compound; symmetry; functional; remark; result
hexagonal Hf(0001) grown on rhombohedral Ga2O3(0001); -; r2SCAN+rVV10; -; "shortest distance across 2.01 Å; interface dipole 0.987 eV"
β-AlGaO3/β-In0.25Ga1.75O3 on β-Ga2O3(−201); -; a dielectric-dependent hybrid + SOC; this method failed a lab check: barrier for holes; hole barrier from the first layer into the second -0.298 eV
Ni(100)–1L MoSe2 interface; -; r2SCAN+rVV10; -; "unrelaxed work of separation 1.43 J/m²; spacing 2.18 Å; work function of the contact 5.07 eV; change of vacuum level on adding the sheet -0.508 eV"
monoclinic BiO2(100)/trigonal Si3N4(10-10) heterojunction; -; r2SCAN+rVV10 with HSE06 band edges; -; "valence offset (film less substrate) -1.19 eV; conduction offset (film less substrate) -5.03 eV"
tetragonal HfO2(001) grown on rhombohedral BaGeF6(10-10); -; r2SCAN+rVV10; -; "work of separation 0.346 J/m²; shortest distance across 2.30 Å; interface dipole 1.03 eV"
P21/m HfS3(001) on Pa-3 MgSe2(110); -; r2SCAN+rVV10; -; "work of separation 0.255 J/m²; shortest distance across 3.22 Å; interface dipole -0.515 eV"
tetragonal CdAs2(110)/orthorhombic ScAlN2(100) [wurtzite (11-20)] heterojunction; -; r2SCAN+rVV10 with HSE06 band edges; -; "valence offset (film less substrate) 0.102 eV; conduction offset (film less substrate) -3.20 eV"
fcc Au(111) grown on cubic SrTe(100); -; r2SCAN+rVV10; -; "shortest distance across 2.86 Å; interface dipole 1.86 eV"
L12 VRh3(110) grown on tetragonal CuAlS2(110); -; r2SCAN+rVV10; this method failed a lab check: work of separation; work of separation 2.86 J/m²
rhombohedral GaBO3(10-14) grown on cubic RbHgF3(100); -; r2SCAN+rVV10; -; "work of separation 0.916 J/m²; shortest distance across 1.89 Å; interface dipole 1.46 eV"
zinc-blende AlSb(110) grown on hexagonal Ba4Ta2O9(0001); -; r2SCAN+rVV10; -; "work of separation 0.619 J/m²; shortest distance across 1.76 Å; interface dipole 2.74 eV"
P-4m2 AlInP2(112) [zincblende (110)] on Pnma SrTa2O6(100); -; r2SCAN+rVV10; -; "work of separation 1.23 J/m²; shortest distance across 1.85 Å; interface dipole 1.99 eV"
GaPuSb2; C222_1; r2SCAN; -; "work of adhesion to Mg(0001) by r2SCAN 1.49 J/m²; wetting ratio with Mg(0001) by r2SCAN 1.223"
cubic YN(100)/hexagonal CdS(10-10) heterojunction, fit 2; -; r2SCAN+rVV10 with HSE06 band edges; -; "valence offset (film less substrate) 0.686 eV; conduction offset (film less substrate) -0.440 eV"
Ir(001) on top of SrHfO3(001); -; r2SCAN+rVV10 with HSE06 band edges; -; electron barrier 2.68 eV
cubic LiCl(100) grown on trigonal HfS2(0001); -; r2SCAN+rVV10; -; "work of separation 0.211 J/m²; shortest distance across 3.33 Å; interface dipole -0.0310 eV"
rhombohedral Bi2GeTe4(0001)/trigonal SrMg2As2(0001) heterojunction; -; r2SCAN+rVV10 with HSE06 band edges; -; "valence offset (film less substrate) -0.648 eV; conduction offset (film less substrate) -2.16 eV"
Ba2IrO4; I4/mmm; r2SCAN; -; volume 15.4 Å³/atom
R-3m Ba2NF(10-14) on F-43m BN(100); -; r2SCAN+rVV10; -; "work of separation 2.25 J/m²; shortest distance across 1.43 Å; interface dipole -2.42 eV"
cubic BaF2(110) grown on rhombohedral RbLaS2(10-14), fit 2; -; r2SCAN+rVV10; -; "work of separation 0.672 J/m²; shortest distance across 2.48 Å; interface dipole -1.34 eV"
cubic CaO(100) grown on monoclinic BiO2(11-1); -; r2SCAN+rVV10; -; "work of separation 0.674 J/m²; shortest distance across 2.35 Å; interface dipole -0.974 eV"
interface of SiGe (Ge fraction 0.90625) with Hg0.1875Zn0.8125S0.6875Se0.125Te0.1875 grown on GaAs(110); -; HSE06 + SOC; this method failed a lab check: barrier for electrons; electron barrier from the first layer into the second -0.227 eV
tetragonal TaP(001)/rhombohedral ScAlCO(01-12) interface; -; r2SCAN+rVV10 with HSE06 band edges; this method failed a lab check: a barrier's change between two metals on one substrate; "electron barrier 0.631 eV; hole barrier 0.538 eV"
CaCu5-type YCo5(11-21) grown on cubic RbCaF3(100); -; r2SCAN+rVV10; -; "shortest distance across 2.07 Å; interface dipole 1.99 eV"